Computed values

acetic acid-assisted hydrolysis of the Si-N bond of Si(OH)3-N(SiH3)2 (a cluster model of silicon nitride) in aqueous solution, 3 additional explicit water molecules, 1 M etchant, associative mechanism; r2SCAN-D4/SMD//B3LYP-D4 (remark: this method missed its lab check; the change with temperature is unreliable; ωB97M-V's Si-N barriers are far below those from measured etch rates); common logarithm of the transition-state theory (TST) rate per bond per second in 1 molar etchant at 80 °C 0.4
Zn–O cleavage by HCl(aq) in Zn(OH)(H2O)2–OZn(OH)(H2O)2 (In, Ga, Zn or Sn oxide model cluster, e.g. for IGZO or ITO), 3 additional explicit water molecules, 1 M preassociated etchant, incoming ligand binds to the metal first; LC-ωPBE-D3(BJ)/SMD//B3LYP-D4 (remark: this method missed its lab check; the change with temperature is unreliable; the metal has fewer neighbors than in many solids, so may react far more easily than its film; the metal may hold too few waters; ωB97M-V's barriers on metals are below measured ones; forms with a further bridge, which can be much lower, were left out); lg(k/s⁻¹) per bond from Eyring theory at 80 °C and c(preassociated etchant) = 1 mol/L 6.3
solution-phase (water) cleavage of Si-H in cluster SiH(CH3)2-H representing H-rich SiC or SiCO, by OH⁻, 3 additional explicit water molecules, 1 M etchant, associative mechanism; r2SCAN-D4/SMD//B3LYP-D4 (remark: this method missed its lab check; the change with temperature is unreliable); common logarithm of the transition-state theory (TST) rate per bond per second in 1 molar etchant at 80 °C 0.7
aqueous cleavage of the Ge-Si bond of Ge(OH)2-Si on an edge of a ten-atom cage cut from silicon and capped with H, as on a (100) face, with Si elsewhere (a cluster model of SiGe) by OH⁻, 3 additional explicit water molecules, 1 M etchant, associative mechanism; ωB97M-V/C-PCM//B3LYP-D4 (remark: this method missed its lab check; the change with temperature is unreliable; ωB97M-V's barriers for Ge and SiGe are far above those from measured etch rates); common logarithm of the transition-state theory (TST) rate per bond per second in 1 molar etchant at 80 °C 2.4
the aqueous cleavage of the Si-O bond of Si(OH)3-OAs(OH)2 (a cluster model of arsenic-doped oxide) by H2F3⁻, 3 further explicit waters, etchant at 1 mol/L, associative path; ωB97M-V/C-PCM//B3LYP-D4 (remark: this method missed its lab check; the change with temperature is unreliable); common logarithm of the transition-state theory (TST) rate per bond per second in 1 molar etchant at 80 °C 3.7
rupture of the Si–N linkage of Si(NH2)2(OH)–NHSiH3 (a molecular model of silicon nitride) on reaction with the F⁻ ion in water, no added explicit water, 1 mol L⁻¹ etchant, associative reaction path; PBE0-D3(BJ)/SMD//B3LYP-D4 (remark: this method missed its lab check; the change with temperature is unreliable; with so few waters the barrier may be far off; ωB97M-V's Si-N barriers are far below those from measured etch rates); common logarithm of the transition-state theory (TST) rate per bond per second in 1 molar etchant at 80 °C 2.1
H3PO4-assisted Si(NH2)2F-NHSiH3 + H2O reaction (aqueous Si–N cleavage, silicon nitride cluster model), 3 additional explicit water molecules, 1 M etchant, associative mechanism; r2SCAN-D4/SMD//B3LYP-D4 (remark: this method missed its lab check; the change with temperature is unreliable; probably overstates the barrier, as another protonated group would leave first; another of the molecules may react from a side branch more easily; ωB97M-V's Si-N barriers are far below those from measured etch rates); common logarithm of the transition-state theory (TST) rate per bond per second in 1 molar etchant at 80 °C 3.4; common logarithm of the transition-state theory (TST) rate per bond per second in 1 molar etchant at 160 °C 5.2
aqueous Si-N bond scission in Si(OSiH3)2(NH2)-NHSiH3, a silicon oxynitride cluster, by HF in the presence of HCl, 1 M pre-complexed etchant, +3 explicit H2O, associative route; ωB97M-V/C-PCM//B3LYP-D4 (remark: this method missed its lab check; the change with temperature is unreliable; probably overstates the barrier, as another protonated group would leave first; another path, with a much lower barrier, may be taken instead; ωB97M-V's Si-N barriers are far below those from measured etch rates); lg(k/s⁻¹) per bond from Eyring theory at 80 °C and c(preassociated etchant) = 1 mol/L 8.6
the aqueous cleavage of the Si-N bond of Si(OH)F2-NHSiH3 (a cluster model of silicon nitride) by HF with HCl, 3 further explicit waters, etchant at 1 mol/L, its parts already together, associative path; r2SCAN-D4/SMD//B3LYP-D4 (remark: this method missed its lab check; the change with temperature is unreliable; ωB97M-V's Si-N barriers are far below those from measured etch rates); lg(k/s⁻¹) per bond from Eyring theory at 80 °C and c(preassociated etchant) = 1 mol/L 5.4
aqueous B(OH)2-OSi(OH)3 + H2O reaction (B-O cleavage, borosilicate glass cluster model), pure water, 4 explicit water molecules added, via the associative pathway; r2SCAN-D4/SMD//B3LYP-D4 (remark: this method missed its lab check; the change with temperature is unreliable); log10 k (Eyring, per bond, k in s⁻¹, 80 °C, pure water) 4.9; log10 k (Eyring, per bond, k in s⁻¹, 160 °C, pure water) 4.4
Si–F bond-breaking reaction of Si(OH)3-F with water in the aqueous phase, 1 extra explicit H2O, pure water with no added etchant, stepwise via adduct; ωB97M-V/C-PCM//B3LYP-D4 (remark: this method missed its lab check; the change with temperature is unreliable); log10 k (Eyring, per bond, k in s⁻¹, 80 °C, pure water) -3.7; log10 k (Eyring, per bond, k in s⁻¹, 160 °C, pure water) -2.1
aqueous cleavage of the Ga-O bond of Ga(OH)2(H2O)-OZn(OH)(H2O)2 (a cluster model of an oxide of In, Ga, Zn or Sn, such as IGZO or ITO) by water, +3 explicit H2O, pure H2O, hydrolysis; LC-ωPBE-D3(BJ)/SMD//B3LYP-D4 (remark: this method missed its lab check; the change with temperature is unreliable; the metal has fewer neighbors than in many solids, so may react far more easily than its film; the metal may hold too few waters; ωB97M-V's barriers on metals are below measured ones; forms with a further bridge, which can be much lower, were left out); log10 k (Eyring, per bond, k in s⁻¹, 80 °C, pure water) 6.2; log10 k (Eyring, per bond, k in s⁻¹, 160 °C, pure water) 6.1